[r2SCAN meta-GGA] InSb (F-43m) at a substitutional Te doping level of 9.0×10²⁰ cm⁻³ (Sb-site dopant fraction x = 6.25%), regular array of uncharged dopant atoms, r2SCAN+rVV10-optimized cell of the undoped host, spin-orbit effects omitted (remark: the same calculation in HSE06 missed its lab check; the sampled k-points may miss some valleys): rise of the absorption edge (undoped host with as many electrons in jellium) = 1.145 eV, optical effective mass (undoped host with as many electrons in jellium) = 0.204 m_e, unscreened plasma energy (undoped host with as many electrons in jellium) = 2.47 eV